Compound & Theory & Remark & Result \\
\hline
non-crystalline SiO$_2$-B$_2$O$_3$ (molar ratio 85.1:14.9) & r²SCAN & a learned potential made the glass & static dielectric constant 3.73 \\
non-crystalline Ge$_{30}$S$_{70}$ & r2SCAN+D3 & a learned potential made the glass & formation energy -0.249 eV/atom \\
non-crystalline Se$_{55}$Sb$_{40}$Te$_5$ & r2SCAN with HSE06's shift & a learned potential made the glass; this method failed a lab check: Tauc gap, between like materials & computed Tauc gap 1.29 eV \\
non-crystalline GeO$_2$-HfO$_2$-ZrO$_2$-SiO$_2$ (25 mol% HfO$_2$, 20 mol% ZrO$_2$ and 11 mol% SiO$_2$, balance GeO$_2$) & r2SCAN with HSE06's shift & a learned potential made the glass & computed Tauc gap 5.14 eV; refractive index at 633 nm 1.872 \\
amorphous Mg55Al35Ti10 oxide & a learned potential & - & density 3.054 g/cm³; number density 87.18 atoms/nm³; mean coordination of the cations 4.773 \\
non-crystalline Y$_2$O$_3$-SiO$_2$-Al$_2$O$_3$ (molar ratio 28.8:48.5:22.7) & r2SCAN with HSE06's shift & a learned potential made the glass & computed Tauc gap 6.20 eV; refractive index at 633 nm 1.754 \\
non-crystalline Zr$_{0.85}$La$_{0.15}$O$_{1.4}$N$_{0.35}$ & r2SCAN+rVV10 & a learned potential made the glass & density 5.607 g/cm³; Young's modulus 130 GPa; mean coordination of the cations 6.26; mean bond length 2.203 Å; formation energy -3.24 eV/atom \\
non-crystalline Zr$_{0.74}$La$_{0.26}$O$_{0.75}$N$_{0.75}$ & r2SCAN+rVV10 & a learned potential made the glass & density 5.765 g/cm³; Young's modulus 125 GPa; mean coordination of the cations 5.93; mean bond length 2.266 Å; formation energy -2.63 eV/atom \\
non-crystalline ZnO-GeO$_2$-SnO$_2$ (molar ratio 64:30:6) & r2SCAN+rVV10 & a learned potential made the glass & density 5.294 g/cm³; Young's modulus 88.9 GPa; mean coordination of the cations 4.43; mean bond length 1.938 Å; formation energy -1.66 eV/atom \\
non-crystalline Te$_{50}$S$_{32}$Ga$_{18}$ & r2SCAN+rVV10 & a learned potential made the glass & density 4.775 g/cm³; Young's modulus 24.8 GPa; mean coordination 2.62; mean bond length 2.526 Å; formation energy -0.237 eV/atom \\
non-crystalline SiO$_2$-B$_2$O$_3$-Al$_2$O$_3$ (molar ratio 57.1:25.7:17.1) & r2SCAN+rVV10 & a learned potential made the glass & density 2.221 g/cm³; Young's modulus 57.8 GPa; mean coordination of the cations 3.71; mean bond length 1.589 Å; formation energy -2.84 eV/atom \\
non-crystalline Si$_{0.93}$Al$_{0.07}$O$_{1.09}$N$_{0.59}$ & r2SCAN with HSE06's shift & a learned potential made the glass & computed Tauc gap 5.30 eV; refractive index at 633 nm 1.677 \\